DFT results

Compound	Space group	Case	Method	Remark	Result
MoP	P-6m2	dissolved V, rich limits set by the pure elements or spontaneous vacancies, ignoring other compounds	optB86b-vdW on r²SCAN geometries	the same calculation in r2SCAN missed its lab check	activation energy for Mo-vacancy-mediated diffusion at equilibrium under Mo-rich conditions, referenced to the most stable site 6.18 eV; Q (V_Mo mechanism, equilibrium, P-rich, from the most stable site) 4.81 eV
A-La2O3	-	N_O-N_O associate, charge +3, spin 1/2, on the O site with 4 La at a mean 2.39 Å and the O site with 4 La at a mean 2.39 Å, about Ci symmetry, nucleus: La with 6 O at 2.34 to 2.64 Å and 1 N at 2.99 Å, 2.99 Å from the atom with the most spin, mean of 2 alike	PBEsol on HSE06 geometries	-	integrated spin magnetization in the atom's Voronoi volume 0.002 electrons
clean Co(0001)	-	W atom (in Cl4W; bonded to 4 Cl, and to 4 Co of the surface) of the adsorbed product of the step WCl5 → WCl4* + Cl*, coverage 1.19 per nm²	RPBE ΔSCF on r²SCAN+rVV10 geometries	not checked against measurements; the program warned about the relaxation's electronic state; the product may have lower forms; about the mean of a spin-split line; less sure for a transition metal in a compound	XPS chemical shift of W 4f7/2 vs. W bonded to 6 F in WF6(g) (adsorbate-free surface work function added) -8.09 eV
excess oxygen atom in a-Ta39Al14N47	-	in one cell, at the most stable site, with nearby atoms Al 1.74, Ta 2.12, Ta 2.16 Å away	r²SCAN	a most stable site has a host atom moved to another place, and a lower one may have been missed; a learned potential made the glass	AIM charge of O -1.44 e; approximate partial molar volume of oxygen (per atom) 7.6 Å³; maximum host-atom displacement d_max (found for nitrogen) 1.88 Å
α-cristobalite SiO2(101) at a hydroxyl coverage of 4.9 nm⁻² (one OH per silanol Si)	-	reaction La-O-H* + InMe3 → La-O-InMe2* + CH4 (next cycle's ligand exchange; following O-H* + LaCp3 → O-La(C5H5)2* + CpH and then O-La(C5H5)2* + H2O → O-La(C5H5)(OH)* + CpH and then O-La(C5H5)(OH)* + H2O → O-La(OH)2* + CpH; the grafted La is bonded to two O and two OH of the surface), 1.63 nm² cell	rev-vdW-DF2//r²SCAN+rVV10	not checked against measurements; the reference surface relaxed to a lower form; the starting fragment isn't quite the equation's	adsorption energy prior to reaction (negative values indicate binding) -1.02 eV; ΔE from infinitely separated reactants to infinitely separated products -1.72 eV; E(adsorbed products before desorption) − E(separated reactants) -1.80 eV; energy cost of releasing the product molecule from the surface into the gas phase 0.08 eV
amorphous oxide with a metal composition of In:Ga:Zn = 3:1:1	-	O atom (bonded to 2 In and 2 Zn; to 2 In and 1 Zn without the defect; 2.61 Å from the defect) at an O vacancy (charge 0; the missing O was bonded to 2 In and 2 Zn; nearest metals Zn at 1.5 Å, In at 1.9 Å, In at 2.3 Å, Zn at 2.3 Å and Zn at 3.5 Å)	r²SCAN	not checked against measurements; a learned potential made the glass; it may ionize in a larger cell; with the core hole its sign may differ	initial-state O 1s core-level shift (CLS) from the mean O binding energy in the defect-free film 0.09 eV; initial-state O 1s core-level binding energy shift relative to the same atom in the defect-free structure 0.27 eV
α-Al2O3	R-3c	Mg on Al's site next to Zn on Al's site, in its lowest form at each charge	r²SCAN	not checked against measurements	relaxation volume for q = -1, EF at the VBM 8.5 Å³; relaxation volume in charge state -1 with the Fermi level at the conduction band minimum 0.6 Å³
As2Se3	C2/m	interstitial Ar	DD-RSH-CAM	this charge state isn't settled	r_min(Ar–Se), charge state q = 0 2.93 Å
monoclinic ZrO2	#14	La_Zr-Cl_O associate, in its lowest form at each charge	DD-r²SCAN	not checked against measurements	minimum principal component of the elastic dipole tensor for q = 0 (positive = expansive) 9.2 eV; second-largest principal component of the elastic dipole tensor for charge state 0 (positive if the defect expands the lattice) 23.8 eV; maximum eigenvalue of the elastic dipole tensor Pij for q = 0 (positive = expansive) 39.5 eV
MoI4 + SiH3N(CH3)2 → Mo(N(CH3)2)I3 + SiH3I (ligand exchange, gas phase)	-	-	transition-state theory with Eckart tunneling on r²SCAN-D4//ωB97X-D3(BJ)	not checked against measurements	log10 of the high-pressure-limit rate constant (cm³ molecule⁻¹ s⁻¹) at 100 °C -21.7; log10 of the high-pressure-limit rate constant (cm³ molecule⁻¹ s⁻¹) at 200 °C -20.5; log10 of the high-pressure-limit rate constant (cm³ molecule⁻¹ s⁻¹) at 300 °C -19.6; log10 of the high-pressure-limit rate constant (cm³ molecule⁻¹ s⁻¹) at 400 °C -19.0
amorphous In-Zn-O with In:Zn = 5:1	-	O atom (bonded to 3 In and 1 Zn; to 3 In without the defect; 2.70 Å from the defect) at an O vacancy (charge +2; the missing O was bonded to 2 In and 2 Zn; nearest metals Zn at 2.3 Å, In at 2.4 Å, In at 2.4 Å, Zn at 2.7 Å and In at 3.8 Å)	HSE06 on r²SCAN geometries	such values missed their lab check; a learned potential made the glass	nuclear quadrupole coupling constant C_Q of ¹⁷O -2.52 MHz
antiparallel bilayer of GaSe-type AlTe midway between AbbA BaaB and AbbA CbbC stacking	-	sites lettered from the bottom, anions in capitals	DFT-LDA	not checked against measurements	energy difference from the AbbA BaaB stacking 19.41 meV per unit cell; perpendicular distance between facing atomic planes of neighbouring layers 3.517 Å